Calculations on Pd_Ti in antiferrodistortive SrTiO3 (μ_tot(q = 0) = 0 μB, μ_tot(q = -1) = 1 μB) with DFT (r2SCAN) (remark: depends on the cell's size; may include a distortion of the host itself; from an extrapolated curve; such values missed their lab check) yield a relaxation energy in charge state -1, from the equilibrium geometry of charge state 0 of 1.02 eV and a Huang–Rhys factor S for relaxation in charge state -1 from the geometry of charge state 0 of 20.